{"formula": "ScGeSe", "sg": "P4/nmm", "case": "(100) slab, slab thickness = 7.3 Å", "xc": "DFT-PBEsol", "ionization potential (IP) [eV]": 4.99}
{"formula": "Mn3Fe8Si5", "sg": "Pm-3m", "xc": "DFT-HSE06", "density of states N(E) averaged over approximately EF ± 0.4 eV [states/eV per atom]": 0.222, "spin polarization around the Fermi energy [%]": 66.57, "largest atomic spin magnetic moment [Bohr magnetons]": 3.463}